{"compound": "Zn solute atom at the Σ3 (112) symmetric tilt grain boundary about [1-10] in fcc Cu", "system": "area per solute atom of 0.63 nm²", "method": "PBEsol", "remark": "only its sign in r2SCAN was checked against measurements", "Rice-Wang change in the work of separation per solute atom (negative if embrittling) (solute left where the cleavage finds it) [eV]": -0.19}
{"compound": "otherwise hydrogen-covered silicon (001)-(2×1) surface with SB steps in the rebonded configuration", "system": "reaction SiH3CH3(g) → SiH2CH3* + H* (dissociative adsorption) at two neighbouring rebonded atoms at a step's foot (bare Ge and bare Ge), 4.73 nm² supercell", "method": "r²SCAN+rVV10", "Si-Ge distance at the transition state (a bond that the reaction forms) [Å]": 3.01, "H-Ge distance at the transition state (a bond that the reaction forms) [Å]": 1.87, "Si-H distance at the transition state (a bond that the reaction breaks) [Å]": 1.64, "lower bound on the transition state's imaginary frequency [cm-1]": 98}
{"compound": "O_i defect in an MIM stack, W(110)/a-Al2O3/W(110)", "system": "3.5 angstrom beneath interface no. 1 within the electrode, 8.8×10¹³ per square centimetre", "method": "r²SCAN", "remark": "one site in one model; not checked against measurements", "formation energy at the electrode's Fermi level (against O2 molecules) [eV]": 0.31}
{"compound": "wurtzite Zn0.67Mg0.33O with Zr on 2.08% of the cation sites and compensating vacancies on 2.08% of the cation sites", "system": "stress-free, one quasi-random Zn30Mg16ZrO48 cell", "method": "r²SCAN+rVV10", "mean Born effective charge of Zn (perpendicular to c) [e]": 2.01, "mean Born effective charge of Zn (along c) [e]": 2.05, "mean Born effective charge of Mg (perpendicular to c) [e]": 1.89, "mean Born effective charge of Mg (along c) [e]": 2.01, "mean Born effective charge of Zr (perpendicular to c) [e]": 4.03, "mean Born effective charge of Zr (along c) [e]": 4.76}
{"compound": "reaction Mo(PhEt)2* + O* → Mo(cyclo[C(CHCH3)CHCHCHCHCH])(PhEt)* + OH* on Mo(110) precovered with 4.6 O per nm²", "system": "1.75 nm² cell, PhEt: ethylbenzene", "method": "harmonic transition-state theory on r²SCAN+rVV10//rev-vdW-DF2", "remark": "the same calculation in rev-vdW-DF2 missed its lab check on clean surfaces' barriers; may be too fast, as any rise to the separated fragments isn't counted", "log10 of the forward rate constant in s⁻¹ (200 °C, per site at unit coverages)": -3.2, "log10 of the forward rate constant in s⁻¹ (300 °C, per site at unit coverages)": -0.4, "log10 of the forward rate constant in s⁻¹ (400 °C, per site at unit coverages)": 1.6}
{"compound": "the aqueous cleavage of the Si-N bond of SiF3-N(SiH3)2 (a cluster model of silicon nitride) by water (helped by H3PO4)", "system": "3 further explicit waters, etchant at 1 mol/L, associative path", "method": "PBE0-D3(BJ)/SMD//B3LYP-D4", "remark": "this method missed its lab check; in ωB97M-V/SMD it lies below a neighboring minimum, so is no barrier from that side", "Gibbs energy of the second transition state relative to the separated reactants (2 H transfers, 25 °C) [kJ/mol]": 20.8}
{"compound": "β-silicon nitride", "space_group": "P63/m, No. 176", "system": "boron–carbon defect pair (BSi–CN), charge +1, C1 symmetry, local vibrational mode: the 2nd highest of 3", "method": "r²SCAN", "remark": "may lie within the host's longitudinal optical band", "isotope shift of the harmonic wavenumber (¹⁰B in place of ¹¹B at the defect's B) [cm-1]": 21.8}
{"compound": "outward oxygen transport at the (110)-oriented rhodium surface", "system": "O areal density 1.6 nm⁻², from the energetically preferred site 2.15–4.3 Å below the surface to that in the top 2.15 Å", "method": "r²SCAN+rVV10 on rescaled rev-vdW-DF2 geometries", "overall barrier (without zero-point energy) [eV]": 1.11}
{"compound": "rutile stannic oxide", "system": "magnesium atom occupying a tin lattice site (MgSn), charge -1, spin 1/2, about Cs symmetry, nucleus: Mg with 6 O at 2.02 to 2.20 Å, part of the defect, 2.2 Å from the atom with the most spin", "method": "DD-PBE0 on HSE06 geometries", "remark": "the isotropic part lacks core polarization", "isotropic ²⁵Mg hyperfine coupling a [MHz]": 1.51, "axial ²⁵Mg hyperfine coupling b (A∥ = a + 2b) [MHz]": -0.25}
{"compound": "monoclinic zirconium dioxide", "system": "tin atom occupying a zirconium lattice site (SnZr), defect charge q = 0, n_def = 1 × 10^20 cm^-3, orientation-averaged", "method": "PBEsol (partly with r²SCAN force constants) + T-matrix and Boltzmann transport", "remark": "the same calculation in r2SCAN missed its lab check; the host's anharmonic force constants fit less well than usual", "lattice thermal conductivity at 300 K (free paths limited by boundaries to 20 nm) [W/(m K)]": 4.96, "lattice thermal conductivity at 300 K (free paths limited by boundaries to 100 nm) [W/(m K)]": 7.19, "lattice thermal conductivity at 300 K (free paths limited by boundaries to 1000 nm) [W/(m K)]": 9.35}
{"compound": "a-InGaZnO (In:Ga:Zn = 1:4:1)", "system": "O atom (neighbours Ga at 1.83 Å (which has 3 O), Ga at 1.86 Å (4 O), Zn at 1.99 Å (4 O); 2.99 Å from the defect) at an O vacancy (charge +1; the missing O was bonded to 3 Ga; nearest metals Ga at 1.8 Å, Ga at 2.4 Å, Ga at 2.8 Å, Ga at 2.9 Å and Ga at 3.1 Å)", "method": "r²SCAN", "remark": "not checked against measurements; a learned potential made the glass; this form is never the stable one in HSE06", "isotropic ¹⁷O hyperfine coupling [MHz]": -48.4, "principal ¹⁷O hyperfine value (smallest in size) [MHz]": -36.5, "principal ¹⁷O hyperfine value (middle in size) [MHz]": -37.3, "principal ¹⁷O hyperfine value (largest in size) [MHz]": -71.4}
{"compound": "the reaction cyclo[C(CH2CH3)CH2CH2CHCH]* → EtCpH* + H* on Ni(111)", "system": "EtCpH: 1-ethylcyclopentadiene", "method": "RPBE//rev-vdW-DF2", "remark": "not checked against measurements", "reaction energy (each species adsorbed separately) [eV]": -0.08}
{"compound": "a-InGaZnO (In:Ga:Zn = 1:1:2)", "system": "In atom (neighbours O at 2.14, 2.14, 2.21 and 2.27 Å; nearest metal In at 3.40 Å; 2.09 Å from the defect) with the most spin in its sphere at an O vacancy holding two H (charge +1; as H2; the missing O was bonded to 2 In and 2 Zn; nearest metals In at 2.1 Å, Zn at 2.3 Å, In at 2.6 Å, Zn at 3.0 Å and Ga at 3.4 Å)", "method": "HSE06 on r²SCAN geometries", "remark": "a learned potential made the glass; it may ionize in a larger cell; this form is never the stable one in HSE06", "net s spin on the atom (in its PAW sphere) [electrons]": 0.202, "net p spin on the atom (in its PAW sphere) [electrons]": 0.074, "net d spin on the atom (in its PAW sphere) [electrons]": 0.009}
{"compound": "reaction 2 Co(CH2CHCH2)(CO)3(g) + 9 AlH3(N(CH3)3)(g) → Co2Al9(s) + 9 N(CH3)3(g) + 2 CH3CHCH2(g) + 6 CO(g) + 25/2 H2(g)", "method": "ωB97M(2) with measured sublimation enthalpies and rev-vdW-DF2's formation energy of the solid", "remark": "the same calculation in ωB97M-V missed its lab check", "reaction enthalpy at 298 K [eV]": 4.54}
{"compound": "loss of F⁻ from GeF(NH2) on gas-phase electron attachment to leave neutral Ge(NH2)", "method": "PBE0-D3(BJ)//ωB97X-D3(BJ)", "remark": "not checked against measurements", "thermochemical threshold energy at 0 K [eV]": 2.14}
{"compound": "bare anatase TiO2(101)", "system": "etch step (*F)(*O)TiF3 → the surface without it + TiF4(g) (TiF4 leaving; once the site has reacted with 4 HF), 1.16 nm² cell", "method": "ωB97M-V//r²SCAN+rVV10", "remark": "not checked against measurements; the products lie above the transition state; the saddle covers only part of the step", "activation barrier (from an intermediate) [eV]": 0.38, "overall barrier (largest rise from any state to a later one, desorption included) [eV]": 1.79}
{"compound": "an isolated pair of neutral Mg and W atoms", "system": "lowest electronic state found, spin-unrestricted", "method": "scalar-relativistic PBE0", "remark": "unlike r2SCAN's", "net number of unpaired spins (0.5 Å apart)": 2}
{"compound": "gas-phase dissociative ionization e⁻ + MoCl4(NEt2) → MoCl4 + NEt2⁺ (rearranged) + 2 e⁻", "method": "PBE0-D3(BJ)//ωB97X-D3(BJ)", "remark": "not checked against measurements", "thermochemical threshold energy at 0 K [eV]": 6.97}
{"compound": "CF3COOH on amorphous Al2O3 with 7.2 OH/nm²", "system": "coverage 0.90 per nm², reacted: split into C2O2F3 (on Al) and H (on O), 1 O-H bond opened", "method": "ωB97M-V//r²SCAN+rVV10", "remark": "not checked against measurements; one small patch, and a learned potential made the glass; the surface is metastable, as it has a lower form; other products may be lower", "reactive adsorption energy from the gas (negative if exothermic) [eV]": -1.73}
{"compound": "bare cubic TaN(100), distorted", "system": "C atom (in C3H9Si; bonded to 3 H and Si; C-Si 1.89 Å; one of 2 alike) of reacted SiMe3Cl (split into C3H9Si (on Ta) and Cl (on Ta)), coverage 0.65 per nm²", "method": "r²SCAN+rVV10", "remark": "the thin slab distorts; the surface is metastable, as it has a lower form; other products may be lower", "shortest bond length C-H [Å]": 1.09, "longest bond length C-H [Å]": 1.10, "height above the adsorbate-free surface's top heavy atom [Å]": 3.0}
{"compound": "am-InGaZnO4", "system": "Zn atom (bonded to 4 O; 2.83 Å from the defect) at an O vacancy (charge +2; the missing O was bonded to 2 In and 1 Zn; nearest metals In at 2.0 Å, In at 2.1 Å, Zn at 2.8 Å, Zn at 3.5 Å and Ga at 3.6 Å)", "method": "LAK on r²SCAN geometries", "remark": "such values missed their lab check; a learned potential made the glass; includes a lasting rearrangement of the glass", "quadrupole coupling C_Q of ⁶⁷Zn [MHz]": 15.2}
{"compound": "C-N bond scission in adsorbed CN to give C* + N* on Si/Ti-terminated Ti5Si3(0001)", "method": "harmonic transition-state theory on RPBE//rev-vdW-DF2", "remark": "the program warned about an electronic state; a lower minimum than the products' lies just after the saddle", "log10 of the backward rate constant in s⁻¹ (300 °C, per site at unit coverages)": -9.8}
{"compound": "α-quartz silicon dioxide", "space_group": "P3221, No. 154", "system": "tin–hydrogen defect pair (Sn(Si)–H(i)), charge +1, atom: Sn with 4 O at 1.89 to 2.09 Å, part of the defect", "method": "PBEsol ΔSCF on r²SCAN geometries", "remark": "such values missed their lab check, which had only other elements", "core-level Sn 3d binding-energy shift (relative to Sn on Si's site at charge 0) [eV]": 1.53}
{"compound": "TiO2 anatase", "system": "I41/amd film, (001) orientation, in-plane lattice interpolated 50% from unstrained toward CaRuO3", "method": "LDA", "remark": "not checked against measurements", "strain energy relative to the stress-free cell [meV per formula unit]": 1.0, "mean in-plane stress (positive if tensile) [GPa]": 1.2, "imposed biaxial strain (positive if tensile) [%]": 0.40}
{"compound": "gas-phase reaction Si(NMe2)3(OMe) → Si(NMe2)2(OMe) + NMe2", "method": "r²SCAN-D4//PBE0-D3(BJ)", "remark": "not checked against measurements", "bond dissociation enthalpy at 298 K [kJ/mol]": 379.7}
{"compound": "hydroxyl-covered monoclinic HfO2(-111) with OH densities of 2.3 nm⁻² (terminal) and 2.3 nm⁻² (bridging)", "system": "F atom (bonded to C; F-C 1.36 Å; one of 4 alike) of intact adsorbed hexafluorobutadiene, adsorbate coverage of 0.76 per nm²", "method": "r²SCAN on r²SCAN+rVV10 geometries", "remark": "a bond of the surface opens", "Bader charge of F (ground state) [e]": -0.63, "Bader charge of F (with the core hole, counting its charge) [e]": 0.07, "adsorbate's gain of Bader electrons with the core hole (which overstates the charge transfer)": 0.19, "range of the initial-state F 1s shifts over the like atoms (highest less lowest) [eV]": 0.82}
{"compound": "single gas-phase pair of neutral Fe and Co atoms", "system": "lowest potential curve found, separated-atom asymptote set to zero", "method": "scalar-relativistic PBE0", "remark": "not checked against measurements", "interaction energy (0.25 Å apart) [eV]": 7584.3, "interaction energy (0.3 Å apart) [eV]": 4888.6, "interaction energy (0.35 Å apart) [eV]": 3324.0, "interaction energy (0.4 Å apart) [eV]": 2357.0, "interaction energy (0.45 Å apart) [eV]": 1626.1, "interaction energy (0.5 Å apart) [eV]": 1129.5}
{"compound": "cleavage of hydrogen from surface-bound CH2OH, with CHOH and H both staying adsorbed, on Mo5Si3(110) terminated by silicon", "method": "harmonic transition-state theory on optB88-vdW//rev-vdW-DF2", "remark": "the same calculation in rev-vdW-DF2 missed its lab check on barriers; the barrier may be too low, as DFT didn't follow the whole path", "log10 of the forward rate constant in s⁻¹ (200 °C)": 7.1, "log10 of the forward rate constant in s⁻¹ (300 °C)": 8.2, "log10 of the forward rate constant in s⁻¹ (400 °C)": 9.0, "log10 of the backward rate constant in s⁻¹ (300 °C, per site at unit coverages)": 7.8}
{"compound": "single Ca adatom on free-standing monolayer h-BN with an H-terminated six-atom ring vacancy (6 rim atoms, one H each)", "method": "HSE06+rVV10 on r²SCAN+rVV10 geometries", "remark": "the same calculation in r2SCAN+rVV10 missed its lab check", "binding energy (at its deepest site, against the free atom, positive if bound) [eV]": 0.19, "energy relative to the free atom (at the transition state for passing through) [eV]": 1.66, "energy relative to an adatom on the pristine sheet (at its deepest site) [eV]": 0.03, "energy relative to an adatom on the pristine sheet (at the transition state for passing through) [eV]": 1.88}
{"compound": "amorphous In-Ga-Zn oxide (In:Ga:Zn = 4:2:3)", "system": "O atom (bonded to 2 In, 1 Ga and 1 Zn at 1.88 to 2.24 Å), defect-free, quenched sample 6", "method": "r²SCAN with semicore states", "remark": "such values missed their lab check; a learned potential made the glass", "quadrupole coupling C_Q of ¹⁷O [MHz]": 2.56}
{"compound": "wurtzite Al0.83Sc0.17N with compensating vacancies on 2.08% of the cation sites and compensating vacancies on 2.08% of the N sites", "system": "stress-free, one quasi-random Al39Sc8N47 cell", "method": "r²SCAN", "remark": "the same calculation in HSE06 missed its lab check", "calculated band gap (counting any defect levels) [eV]": 1.39}
{"compound": "La_Al substitutional defect in an Mo(110)/amorphous Al2O3/Mo(110) metal-insulator-metal stack", "system": "2.7 Å off the electrode's outermost plane at interface 1, site: 4 O, 8.9×10¹³ per cm²", "method": "LAK", "remark": "one site in one model; includes a wider rearrangement of the stack; not checked against measurements", "formation energy at the electrode's Fermi level (against double hcp La and fcc Al) [eV]": 0.02}